Simulation summary

Q: What does PBEsol on HSE06 geometries give for an interstitial cobalt atom (Co(i)) in monoclinic HfO2 (charge 0, spin 1/2, about C1 symmetry)?
A: The net spin magnetization summed over all Co sites is 1.06 electrons, the net spin magnetization summed over all Hf sites is -0.11 electrons and the net spin magnetization summed over all O sites is 0.06 electrons.

Q: What does DD-PBE0 on HSE06 geometries give for a cobalt substitutional (Co(Si)) in diamond cubic Si (charge -1, spin 1, about Cs symmetry)?
A: The net spin magnetization summed over all Co sites is 1.50 electrons and the net spin magnetization summed over all Si sites is 0.50 electrons.

Q: What does PBEsol on HSE06 geometries give for a cobalt-for-gallium substitution (Co(Ga)) in beta-Ga2O3 (charge +1, spin 1/2, on the Ga site with 6 O at a mean 2.00 Å, about Cs symmetry)?
A: The net spin magnetization summed over all Co sites is 0.69 electrons, the net spin magnetization summed over all Ga sites is 0.00 electrons and the net spin magnetization summed over all O sites is 0.31 electrons.